Simulation summary

HSE06 gives CuAlTe₂(110) [I4̄2d] with a CuI(110) [F4̄3m] overlayer (remark: not checked against measurements) a barrier height for holes going from CuI to CuAlTe₂ of -0.37 eV and a barrier height for electrons going from CuAlTe₂ to CuI of 0.07 eV.
r2SCAN+rVV10 with HSE06 band edges gives BaTiO₃(100) [P4mm] with an As₂Te₃(100) [C2/m] overlayer a barrier height for holes going from As₂Te₃ to BaTiO₃ of 2.05 eV and a barrier height for electrons going from BaTiO₃ to As₂Te₃ of -0.57 eV.
r2SCAN+rVV10 with HSE06 band edges gives I-42d CuGaSe2(101) on I-42d AgGaS2(101) (remark: not checked against measurements) a barrier height for holes going from CuGaSe₂ to AgGaS₂ of 0.85 eV and a barrier height for electrons going from AgGaS₂ to CuGaSe₂ of -0.06 eV.
r2SCAN+rVV10 with HSE06 band edges gives Cs₂PbCl₆(100) [Fm3̄m] with a Bi₂TeO₆(010) [Cmce] overlayer a barrier height for holes going from Bi₂TeO₆ to Cs₂PbCl₆ of 0.64 eV and a barrier height for electrons going from Cs₂PbCl₆ to Bi₂TeO₆ of 1.19 eV.
r2SCAN+rVV10 with HSE06 band edges predicts that Cc Ga2Se3(010) on R-3m MgAl2Se4(0001) has a barrier height for holes going from Ga₂Se₃ to MgAl₂Se₄ of -0.36 eV and a barrier height for electrons going from MgAl₂Se₄ to Ga₂Se₃ of -0.26 eV.
r2SCAN+rVV10 with HSE06 band edges gives Pnma Sb2Se3(100) on P-3m1 CaMg2Sb2(0001) a barrier height for holes going from Sb₂Se₃ to CaMg₂Sb₂ of -1.30 eV and a barrier height for electrons going from CaMg₂Sb₂ to Sb₂Se₃ of -1.13 eV.
r2SCAN+rVV10 with HSE06 band edges predicts that C2/m Ga4GeO8(001) on Cmcm CaPtO3(011) has a barrier height for holes going from Ga₄GeO₈ to CaPtO₃ of -1.30 eV and a barrier height for electrons going from CaPtO₃ to Ga₄GeO₈ of -0.16 eV.
r2SCAN+rVV10 with HSE06 band edges predicts that InNbO₄(010) [P2/c] with a MgTa₂O₆(101) [P4₂/mnm] overlayer has a barrier height for holes going from MgTa₂O₆ to InNbO₄ of -0.53 eV and a barrier height for electrons going from InNbO₄ to MgTa₂O₆ of -0.96 eV.
r2SCAN+rVV10 with HSE06 band edges gives ZrO₂(101) [P4₂/nmc] with a BN(0001) [P6₃/mmc] overlayer a barrier height for holes going from BN to ZrO₂ of 2.16 eV and a barrier height for electrons going from ZrO₂ to BN of 1.99 eV.
r2SCAN+rVV10 with HSE06 band edges gives F-43m BP(111)B on P63/mmc MoSe2(0001) a barrier height for holes going from BP to MoSe₂ of -0.76 eV and a barrier height for electrons going from MoSe₂ to BP of -0.21 eV.
r2SCAN+rVV10 with HSE06 band edges gives Pca21 HfO2(110) on Cc Cu2SiS3(010) a barrier height for holes going from HfO₂ to Cu₂SiS₃ of -3.65 eV and a barrier height for electrons going from Cu₂SiS₃ to HfO₂ of -0.11 eV.
r2SCAN+rVV10 with dielectric-dependent hybrid r2SCAN band edges gives Ga₂AsP(001) [P4̄m2] [zincblende (100)] with a ZnSe(100) [F4̄3m] overlayer, fit 4 (remark: not checked against measurements) a barrier height for holes going from ZnSe to Ga₂AsP of -0.60 eV and a barrier height for electrons going from Ga₂AsP to ZnSe of 0.31 eV.
r2SCAN+rVV10 with HSE06 band edges predicts that PbO(100) [Pbcm] with a BaSb₂O₆(112̄0) [P3̄1m] overlayer has a barrier height for holes going from BaSb₂O₆ to PbO of -2.96 eV and a barrier height for electrons going from PbO to BaSb₂O₆ of -0.99 eV.
r2SCAN+rVV10 with HSE06 band edges gives CaWO₄(112) [I4₁/a] with a LuNbO₄(010) [C2/c] overlayer a barrier height for holes going from LuNbO₄ to CaWO₄ of -0.05 eV and a barrier height for electrons going from CaWO₄ to LuNbO₄ of -0.43 eV.
r2SCAN+rVV10 with HSE06 band edges gives RuAl₂(001) [Fddd] with a BaWO₄(001) [I4₁/a] overlayer a barrier height for holes going from BaWO₄ to RuAl₂ of -5.04 eV and a barrier height for electrons going from RuAl₂ to BaWO₄ of 0.58 eV.
r2SCAN+rVV10 with HSE06 band edges predicts that AlInAs₂(100) [P4̄m2] [zincblende (110)] with a CdS(112̄0) [P6₃mc] overlayer has a barrier height for holes going from CdS to AlInAs₂ of -1.37 eV and a barrier height for electrons going from AlInAs₂ to CdS of -0.57 eV.